Calculated properties

Crystal & Space group & Functional & Result \\
\hline
Sr$_2$Ag$_3$Zn$_2$ & C2/m, monoclinic & r²SCAN & abs(C$_Q$) for Zn 15.0 MHz; maximum zinc nuclear quadrupole resonance (NQR) frequency 4.50 MHz \\
CaZrSb & I4/mmm, tetragonal & r2SCAN+rVV10 & abs(C$_Q$) for Zr 14.7 MHz; maximum zirconium nuclear quadrupole resonance (NQR) frequency 4.04 MHz; electric field gradient V$_{zz}$ at Sb 1.36 ×10²¹ V/m²; antimony electric field gradient (EFG) asymmetry parameter 0.00; abs(C$_Q$) for Sb 17.8 MHz; maximum antimony nuclear quadrupole resonance (NQR) frequency 5.35 MHz \\
ZnNb$_2$Se$_4$ & C2/m, monoclinic & r²SCAN & abs(C$_Q$) for Nb 17.0 MHz; maximum niobium nuclear quadrupole resonance (NQR) frequency 2.83 MHz \\
PdAuZn & I4mm, tetragonal & r²SCAN & abs(C$_Q$) for Zn 1.50 MHz; maximum zinc nuclear quadrupole resonance (NQR) frequency 0.450 MHz \\
SrMgAg4Sn2 & R-3m & r²SCAN & abs(C$_Q$) for Mg 0.641 MHz; maximum magnesium nuclear quadrupole resonance (NQR) frequency 0.192 MHz; electric field gradient V$_{zz}$ at Sn 4.99 ×10²¹ V/m²; tin electric field gradient (EFG) asymmetry parameter 0.00 \\
CaNbVO6 & P-31c & r²SCAN & abs(C$_Q$) for Nb 22.6 MHz; maximum niobium nuclear quadrupole resonance (NQR) frequency 3.77 MHz; electric field gradient V$_{zz}$ at V -0.82 ×10²¹ V/m²; vanadium electric field gradient (EFG) asymmetry parameter 0.00; abs(C$_Q$) for V 1.04 MHz; maximum vanadium nuclear quadrupole resonance (NQR) frequency 0.222 MHz \\
Ba$_2$Sc$_2$Sb$_2$P & I4/mmm, tetragonal & r2SCAN+rVV10 & abs(C$_Q$) for Sc 45.1 MHz; maximum scandium nuclear quadrupole resonance (NQR) frequency 9.60 MHz; electric field gradient V$_{zz}$ at Sb -0.96 ×10²¹ V/m²; antimony electric field gradient (EFG) asymmetry parameter 0.00; abs(C$_Q$) for Sb 12.6 MHz; maximum antimony nuclear quadrupole resonance (NQR) frequency 3.77 MHz \\
CsCaYCl$_6$ & P312, trigonal & r2SCAN+rVV10 & abs(C$_Q$) for Ca 0.172 MHz; maximum calcium nuclear quadrupole resonance (NQR) frequency 0.037 MHz; electric field gradient V$_{zz}$ at Y -0.51 ×10²¹ V/m²; yttrium electric field gradient (EFG) asymmetry parameter 0.00; electric field gradient V$_{zz}$ at Cl 2.76 ×10²¹ V/m²; chlorine electric field gradient (EFG) asymmetry parameter 0.96 \\
La$_2$NiCu$_3$Si$_4$ & P$\bar{4}$m2, tetragonal & r²SCAN & abs(C$_Q$) for Ni 3.13 MHz; maximum nickel nuclear quadrupole resonance (NQR) frequency 1.56 MHz \\
BaAsSe$_3$ & P2$_1$/c, monoclinic & r2SCAN+rVV10 & abs(C$_Q$) for As 5.72 MHz; maximum arsenic nuclear quadrupole resonance (NQR) frequency 3.21 MHz \\
VNiRuGa & I$\bar{4}$m2, tetragonal & r²SCAN & abs(C$_Q$) for Ni 10.8 MHz; maximum nickel nuclear quadrupole resonance (NQR) frequency 5.42 MHz; electric field gradient V$_{zz}$ at Ru -0.88 ×10²¹ V/m²; ruthenium electric field gradient (EFG) asymmetry parameter 0.00; abs(C$_Q$) for Ru 9.77 MHz; maximum ruthenium nuclear quadrupole resonance (NQR) frequency 2.93 MHz \\
Ti$_4$NbN$_4$ & I4/m, tetragonal & r²SCAN & abs(C$_Q$) for Nb 54.3 MHz; maximum niobium nuclear quadrupole resonance (NQR) frequency 9.06 MHz; electric field gradient V$_{zz}$ at N -0.60 ×10²¹ V/m²; nitrogen electric field gradient (EFG) asymmetry parameter 0.25; abs(C$_Q$) for N 0.294 MHz; maximum nitrogen nuclear quadrupole resonance (NQR) frequency 0.239 MHz \\
Sc$_4$Ru$_2$CuGa & R$\bar{3}$m, rhombohedral & r²SCAN & abs(C$_Q$) for Ga 1.00 MHz; maximum gallium nuclear quadrupole resonance (NQR) frequency 0.502 MHz \\
K$_2$NiVSe$_4$ & Fddd, orthorhombic & r2SCAN+rVV10 & abs(C$_Q$) for Ni 50.3 MHz; maximum nickel nuclear quadrupole resonance (NQR) frequency 25.3 MHz; electric field gradient V$_{zz}$ at V -3.02 ×10²¹ V/m²; vanadium electric field gradient (EFG) asymmetry parameter 0.21; abs(C$_Q$) for V 3.80 MHz; maximum vanadium nuclear quadrupole resonance (NQR) frequency 0.811 MHz \\
Mg$_3$In$_4$Ga & I4/mmm, tetragonal & r²SCAN & abs(C$_Q$) for Ga 6.21 MHz; maximum gallium nuclear quadrupole resonance (NQR) frequency 3.10 MHz \\
Ni$_2$GaSe$_2$S & Cc, monoclinic & r²SCAN & abs(C$_Q$) for S 8.56 MHz; maximum sulfur nuclear quadrupole resonance (NQR) frequency 4.73 MHz \\